HSE06 hybrid DFT gives MgMnB2O5 [P-1, no. 2] a calculated bandgap of 5.1 eV.